Computed values

1. NbSn2Se2Te4 (P3m1, trigonal): DFT-LDA (remark: doubtful: it includes the strain energy of another functional's geometry) formation enthalpy -0.24 eV/atom
2. Mn4BC (P4/mbm): HSE12s V/N 8.3 Å3/atom
3. C12H14MnN4O14 (P-1, triclinic), at 0.5 GPa: rVV10 net magnetization 0.11 μB/atom
4. SnBeLi2Se4 (I-4, tetragonal), at 0.5 GPa: PET-MAD-S 1.6 (machine-learned potential) V/N 22.9 Å3/atom
5. Mn2Al (I4/mmm), +0.5% biaxial strain in the (110) plane: MACE-MPA-0 (machine-learned potential) energy relative to the unstrained structure 0.553 meV atom⁻¹, average in-plane stress (tensile positive) 1.450 GPa
6. Cu2Sr2O5 (Pbam, orthorhombic), uniaxial strain ε = +2.4% along [100]: r2SCAN meta-GGA longest center-to-vertex distance in the Cu coordination polyhedron 2.112 angstrom, strain averaged over the two transverse directions -0.604 %
7. TlInF6 (R-3): r2SCAN meta-GGA formation enthalpy -2.39 eV/atom
8. Fe2CsAs2 (I4/mmm, tetragonal): r²SCAN+SOC electronic DOS in a window of about ±0.2 eV centered on the Fermi energy 0.585 states/eV per atom, highest spin magnetic moment among all atomic sites 1.415 μB, maximum on-site orbital magnetic moment (absolute value) 0.039 μB